Simulation summary

Crystal  Space group  Case  Functional  Remark  Result
Sr3BiS4  I4/mmm  (100) surface, 9.0 Å film  PBEsol  -  density of electronic states g(E) within roughly 0.2 eV on either side of the Fermi level 0.134 states/eV per atom
LiSn₃BiTe₅  R3m  -  PBEsol  without LO-TO splitting  highest phonon wavenumber at q = 0 (without LO–TO splitting) 214 cm⁻¹
In3Al4P6As  Cm  neutral In vacancy (site 3 of 3), 42-atom cell, from the pure elements  SevenNet-0 (machine-learned potential)  -  formation energy 2.34 eV
HfNi3Ge2  P63/mmc  neutral Hf vacancy, 36-atom cell  PBEsol  -  density of electronic states g(E) within roughly 0.4 eV on either side of the Fermi level 0.595 states/eV per atom
ZrNb₂MoS₈  Imm2  neutral Hᵢ center, 24 atoms per supercell  HSE06+D3(BJ)  -  largest on-site spin moment 0.564 μB
Au₃In₃BiSb₂  P3m1  Ga_Au center (next to 4 In and 4 Sb), on 1 of 12 sublattice sites  PBEsol  doubtful  substitution energy E_sub 0.73 eV
Ni₃Zn₄  P6₃/m  In_Zn center (next to 9 Ni and 3 Zn), on 1 of 16 sublattice sites  HSE06  -  substitution energy E_sub 0.03 eV
Hf₂TaIr₅  Pbam  -  BEEF-vdW  doubtful: it includes the strain energy of another functional's geometry  ΔH_mix relative to Hf₃Ir₅ (Pbam) and Ta₃Ir₅ (Pbam) -23.42 meV per atom
V5MoMn4  P4/mmm  (101) surface, 11.3 Å film  HISS  doubtful: it includes the strain energy of another functional's geometry  surface energy σ 3.89 J m⁻²
CuBiW₂O₈  P1  substitutional vanadium impurity at the tungsten site (site 2 of 2), on 1 of 8 sublattice sites  CAM-B3LYP  -  total magnetic moment per cell 1 μB; largest on-site spin moment 0.414 μB
BaPdInGa (112̄0)  R3m  thickness t = 4.5 Å  optB88-vdW  -  vacuum work function 3.05 eV
Cd₂SSe (110)  I4̄2d  thickness t = 6.3 Å  HSE06  -  surface energy σ 0.38 J m⁻²
2H-MoSe₂  -  La_Mo center, doped with 25% lanthanum  r2SCAN+D3(BJ)  -  unit-cell parameter a 3.412 Å; unit-cell edge length c 13.27 Å; ⟨d⟩ from the doped site to its 6 NNs 2.921 Å; atomic volume change ΔΩ/Ω0 8.971 %
AgCu₂PS₄  Pmn2₁  Mn_P center, on 1 of 4 sublattice sites  PBEsol  -  substitution energy E_sub -0.17 eV
ZnGa₂SSe₃  P1  -  r2SCAN  -  unit-cell parameter a 5.498 Å; unit-cell parameter b 5.516 Å; unit-cell edge length c 6.636 Å
U₂CoPtSn  Pmc2₁  -  PBEsol  -  crystal density 14.72 g/cc; average distance from each atom to its closest neighbor 2.683 Å; unit-cell parameter a 3.341 Å; unit-cell parameter b 7.456 Å; unit-cell edge length c 7.684 Å; average nearest-neighbor distance around Co (CN = 9) 2.790 Å
Mg₂NiGa₃  -  slab model of the (010) surface, approximately 8 Å thick, indexed in the ordered unit cell, with In on the outermost Mg sites  HSE06  -  density of electronic states g(E) within roughly 0.2 eV on either side of the Fermi level 0.266 states/eV per atom
Ti₄Ta₄W₃  C2/m  -  MACE-MPA-0 (machine-learned potential)  -  lowest zone-center optical phonon frequency (negative if imaginary) 37.51 cm⁻¹
Zn6S2Se3Te  P-4m2  neutral S vacancy, 24-atom cell, from the pure elements  MS-B86bl  doubtful: it includes the strain energy of another functional's geometry  formation energy 3.16 eV
RuN₂  Pnnm  C_N center, doped with 25% carbon  r2SCAN  -  unit-cell parameter a 4.047 Å; unit-cell parameter b 4.837 Å; unit-cell edge length c 2.777 Å; average distance from the dopant atom to the nearest neighboring atom 1.318 Å; atomic volume change ΔΩ/Ω0 0.233 %
Mn2ZnGa  Fm-3m  (110) surface, 4.1 Å film  HSE06  -  magnetic moment per atom 2.14 μB per atom
FePd6Al  P4/mmm  neutral Fe vacancy, 32-atom cell  SCAN+rVV10  -  density of electronic states g(E) within roughly 0.4 eV on either side of the Fermi level 0.754 states/eV per atom; degree of spin polarisation around EF -16.80 %; total magnetic moment per cell 15.3 μB; largest on-site spin moment 3.538 μB
lisiguangite (CuPtBiS₃)  -  (001)-oriented surface, thickness t = 12.5 Å  PBEsol  -  surface energy σ 0.38 J m⁻²
In₃Al₂P₃As₂ (100)  Imm2  thickness t = 8.2 Å  SCAN+rVV10  doubtful: it includes the strain energy of another functional's geometry  surface energy σ 0.83 J m⁻²